WMoC2 [Imm2], (100) surface, 5.8 Å film
functional: GGA-PBE
mean distance to the nearest neighbour: 2.095 Å
distance between the film's outermost nuclei: 4.176 Å
shortest distance between two atoms: 2.035 Å